| formula | space group | system | method | result |
|---|---|---|---|---|
| Pb2Y2ZnW2O12 | R-3 | (0001) biaxial strain, ε = -0.5% | r²SCAN | theoretical lowest direct bandgap 2.979 eV |
| SrRh6Sn3Bi | P-6m2 | - | PET-OMAD-S (machine-learned potential) | ΔHf -0.40 eV per atom |
| In5GaP4Sb2 | Pmm2 | - | PET-MAD-S 1.6 (machine-learned potential) | lowest q = 0 optical phonon frequency ν_opt (minus sign if imaginary) 31.70 cm^-1 |
| Ba2RuPbS6 | P4/mmm | external pressure of 3 GPa | GGA-PBEsol | density of states N(E) averaged over approximately EF ± 0.2 eV 0.549 states/eV per atom; largest local spin magnetic moment μ_spin 1.692 Bohr magnetons |